First-principles data

## gas-phase dissociative ionization e⁻ + AlMe(iBu) → AlMe⁺ + iBu + 2 e⁻
PBE0-D3(BJ)//ωB97X-D3(BJ) results
remark: not checked against measurements
thermodynamic threshold energy at 0 K: 9.45 eV

## Si nitride Si-N bond cleavage by H2PO4⁻ (Si(NHSiH3)3-NH2 cluster, aqueous phase), 3 further explicit waters, etchant at 1 mol/L, associative path
LC-ωPBE-D3(BJ)/SMD//B3LYP-D4 results
remark: this method missed its lab check
G(reactant complex) − G(separated reactants) at 25 °C: 11.4 kJ/mol
ΔG of TS1 for Si-O bond formation at 25 °C with respect to the separate reactants: 34.7 kJ/mol
free energy ΔG of the reaction intermediate referenced to infinitely separated reactants (adduct, 25 °C): -15.4 kJ/mol
ΔG(isolated reactants → transition state 2) for cleavage of the Si–N bond at 25 °C: -8.7 kJ/mol
product-complex free energy at 25 °C, referenced to the free reactants: -58.7 kJ/mol